* otherwise hydrogen-terminated Si(001) 2x1 surface, reaction Si2H6(g) → Si2H5* + H* (dissociative adsorption) at neighbouring atoms of two dimers in one row (bare Si and bare Si), 2.36 nm² surface cell: rev-vdW-DF2//r²SCAN+rVV10 (remark: not checked against measurements) energy of adsorption before reaction, with negative values for bound states -0.51 eV, reaction energy with the separated reactants as the zero of energy, to the product -2.60 eV
* α-cristobalite SiO2(101) with 4.9 single silanols per nm², etch step (*O)GeF3 + HF(g) → *OH + GeF4(g) (HF breaking the last Ge-O back bond; once the site has reacted with 2 HF; Ge in place of the reacting Si atom; the site also has a dative bond to *OH), 1.63 nm² cell: r²SCAN+rVV10 (remark: not checked against measurements; the reference surface relaxed to a lower form) energy change on adsorption of the intact reactant (negative if bound) -0.55 eV, overall reaction energy (isolated reactants to isolated products) 0.34 eV, ΔE on going from isolated reactants to isolated products at the preferred site among those tested 0.29 eV
* H-terminated Ge(110) (one H per surface Ge atom), etch step (*Ge)(*GeH)GeF2 + HCl(g) → (*Ge)GeClF2 + *GeH2 (HCl breaking the Ge-Ge chain bond; once the site has reacted with 1 HF), 1.36 nm² surface cell: HSE06-D3(BJ)//r²SCAN+rVV10 with a ωB97M-V cluster correction (remark: not checked against measurements) energy change on adsorption of the intact reactant (negative if bound) -0.24 eV, product energy minus the sum of the isolated reactant energies 0.49 eV
* Si0.5Ge0.5(100)-2×1 capped with one H per dimer atom, etch step (*Ge)2(*SiH)GeH + H2O(g) → (*Ge)2GeH(OH) + *SiH2 (H2O breaking the Ge-Si dimer bond), 1.22 nm² surface cell: rev-vdW-DF2//r²SCAN+rVV10 (remark: not checked against measurements; one random arrangement of the alloy) energy of adsorption before the reaction step (negative if bound) -0.21 eV, reaction energy with the separated reactants as the zero of energy -0.06 eV
* bare MgO(100), etch step CF3I(g) → CF3 (on 2 Mg and 1 O) + I (on 2 Mg) (CF3I breaking its C-I bond), 1.41 nm² cell: rev-vdW-DF2//r²SCAN+rVV10 (remark: not checked against measurements) energy change on adsorption of the intact reactant (negative if bound) -0.33 eV, product energy minus the sum of the isolated reactant energies -1.27 eV
* (0001) surface of β-Si3N4 covered by 6.0 NH2 and 6.0 NH per nm², reaction N-SiH2Cl* + N2H4 → N-SiH2(NHNH2)* + HCl (co-reactant's ligand exchange; following N-H* + SiH2Cl2 → N-SiH2Cl* + HCl; the grafted Si is bonded to one NH of the surface), 1.50 nm² surface cell: ωB97M-V//r²SCAN+rVV10 with a CCSD(T) cluster correction (remark: not checked against measurements) energy of adsorption before reaction, with negative values for bound states -0.45 eV
* hydroxylated monoclinic ZrO2(001), with 7.5 bridging OH per nm², reaction O-H* + AlMe2(OiPr) → O-AlMe(OiPr)* + CH4 (first ligand exchange), 1.07 nm² cell: r²SCAN+rVV10 (remark: not checked against measurements) energy of adsorption before reaction, with negative values for bound states -2.73 eV, reaction energy ΔE, separated reactants → separated products -2.73 eV, best-site reaction energy including product desorption, from separated reactants to separated products (best of the sites found) -4.22 eV, product-complex energy relative to the separated reactants (products adsorbed, not yet desorbed) -2.91 eV, ΔE_des of the gaseous product 0.18 eV
* clean Si(001)-2×1 having a lone phosphorus atom in the subsurface position just under the site, reaction AsH3(g) → AsH2* + H* (dissociative adsorption) at the two atoms of one dimer (bare Si and bare Si), 2.36 nm² surface cell: rev-vdW-DF2//r²SCAN+rVV10 (remark: not checked against measurements; the adsorbed state is at another site) energy of adsorption before reaction, with negative values for bound states -0.84 eV
* H-terminated 4H-SiC(0001) (one H per surface Si atom), etch step (*C)3SiH + HCl(g) → (*C)2SiHCl + *CH (HCl breaking the Si-C back bond), 0.98 nm² surface cell: HSE06-D3(BJ)//r²SCAN+rVV10 (remark: not checked against measurements; on the hexagonally stacked one of this polytype's two terraces) energy change on adsorption of the intact reactant (negative if bound) -0.16 eV, product energy minus the sum of the isolated reactant energies 1.00 eV
* clean GaN (10-10) facet, reaction N2H4(g) → NH2* + NH2* (dissociative adsorption; NH2 goes to the Ga atom and NH2 to the N atom) at two top atoms that surface each other across a trough (bare Ga and bare N), 1.32 nm² surface cell: RPBE//r²SCAN+rVV10 (remark: not checked against measurements) energy of adsorption before reaction, with negative values for bound states -1.23 eV, reaction energy with the separated reactants as the zero of energy, to the product -0.87 eV
* clean InP (110) facet, reaction Zn(CH3)2(g) → ZnCH3* + CH3* (dissociative adsorption; ZnCH3 goes to the P atom and CH3 to the In atom) at two top atoms that surface each other across a trough (bare In and bare P), 1.47 nm² surface cell: ωB97M-V//r²SCAN+rVV10 (remark: not checked against measurements) energy of adsorption before reaction, with negative values for bound states -0.96 eV, reaction energy with the separated reactants as the zero of energy, to the product -0.86 eV